Au7Ge (Fm-3m)
functional: PBEsol
remark: doubtful
DOS near EF (about ±0.2 eV): 0.315 states/eV per atom

W5V4 (C2/m)
functional: PBEsol
DOS near EF (about ±0.2 eV): 0.689 states/eV per atom

Cu3NiSe2S2 (Cmm2)
functional: r²SCAN
DOS near EF (about ±0.2 eV): 0.741 states/eV per atom

Co4MnHf5 (P4/mmm)
functional: r²SCAN
DOS near EF (about ±0.2 eV): 0.469 states/eV per atom
spin polarization near the Fermi level: 59.23 %
highest spin magnetic moment among all atomic sites: 1.377 μB